Computed values

With r²SCAN, we obtain for orthorhombic intermetallic HfTa₂W₃ in #38 (constrained to the TiTa₂W₃ lattice) a mean NN distance of 2.731 Å and a ⟨dNN⟩ (Hf site, 14-fold coordination) of 2.987 Å.
Calculations on HfZrCN in Pmn21 (on the lattice of HfMoCN) with r²SCAN yield a mean NN distance of 2.248 Å and a ⟨dNN⟩ (Zr site, 6-fold coordination) of 2.266 Å.
With r²SCAN, we obtain for orthorhombic B₂CaSe₄ in #66 (constrained to the CaB₂S₄ lattice) a mean NN distance of 2.148 Å and a ⟨dNN⟩ (Se site, 2-fold coordination) of 2.031 Å.
Calculations on hexagonal LaTlO₃ (lanthanum thallium oxide) in #194 (constrained to the LaInO₃ lattice) with r²SCAN yield a mean NN distance of 2.204 Å and a ⟨dNN⟩ (Tl site, 5-fold coordination) of 2.181 Å.
With r²SCAN, we obtain for cubic intermetallic NbIr₃ in #221 (+2.25% biaxial strain parallel to (001), zero out-of-plane strain) a mean NN distance of 2.788 Å, a shortest Ir–neighbor distance in the first coordination shell of 2.788 Å and a maximum first-shell Ir–neighbour separation r_max of 2.819 Å.
With rev-vdW-DF2, we obtain for 3R-WS2 in R3m (+1.5% shear strain between [1-100] and [11-20]) a mean NN distance of 2.411 Å, a shortest W–neighbor distance in the first coordination shell of 2.411 Å and a maximum first-shell W–neighbour separation r_max of 2.423 Å.
With r²SCAN, we obtain for tetragonal intermetallic WPd₃ in #139 (constrained to the NbPd₃ lattice) a mean NN distance of 2.759 Å and a ⟨dNN⟩ (W site, 12-fold coordination) of 2.785 Å.
Calculations on cubic WSe₃ (tungsten selenide) in #221 (+2.4% biaxial strain parallel to (001), zero out-of-plane strain) with r²SCAN yield a mean NN distance of 2.489 Å, a shortest W–neighbor distance in the first coordination shell of 2.460 Å and a maximum first-shell W–neighbour separation r_max of 2.519 Å.
Calculations on hexagonal intermetallic Y₂ScAl₆ in #191 (constrained to the Y₂ScGa₆ lattice) with r²SCAN yield a mean NN distance of 2.634 Å and a ⟨dNN⟩ (Al site, 3-fold coordination) of 2.395 Å.
Calculations on tetragonal Ag₂GeTe₄Zn in #82 ([100], [001] shear strain component = +3.6%) with r²SCAN yield a mean NN distance of 2.664 Å, a shortest Zn–neighbor distance in the first coordination shell of 2.634 Å and a maximum first-shell Zn–neighbour separation r_max of 2.659 Å.
With r²SCAN, we obtain for monoclinic Al₂As₂BiGa in #8 (constrained to the GaAl₂As₂Sb lattice) a mean NN distance of 2.480 Å and a ⟨dNN⟩ (Bi site, 4-fold coordination) of 2.679 Å.
With r²SCAN, we obtain for monoclinic intermetallic Mg₂CdSc₆In₃ in #12 (+2.4% biaxial strain parallel to (100), zero out-of-plane strain) a mean NN distance of 3.136 Å, a shortest Cd–neighbor distance in the first coordination shell of 3.142 Å and a maximum first-shell Cd–neighbour separation r_max of 3.375 Å.
With r²SCAN, we obtain for rhombohedral ordered In₁.₅Ga₀.₅Se₃ in #146 (constrained to the In₃GaS₆ lattice) a mean NN distance of 2.501 Å and a ⟨dNN⟩ (Se site, 4-fold coordination) of 2.601 Å.
Calculations on orthorhombic BeHgZnSe₃ (beryllium mercury zinc selenide) in #44 (constrained to the BeHgZnS₃ lattice) with HSE yield a mean NN distance of 2.282 Å and an average distance from the Se site to the atoms in its nearest-neighbour shell of 2.310 Å.
With r²SCAN, we obtain for polar orthorhombic O₂Zr ([001], [010] shear strain component = +3.6%) a mean NN distance of 2.068 Å, a shortest Zr–neighbor distance in the first coordination shell of 2.028 Å and a maximum first-shell Zr–neighbour separation r_max of 2.300 Å.
Calculations on tetragonal intermetallic LaPtZnAl₂ in #107 (constrained to the SrPtZnAl₂ lattice) with r²SCAN yield a mean NN distance of 2.683 Å and a ⟨dNN⟩ (La site, 16-fold coordination) of 3.397 Å.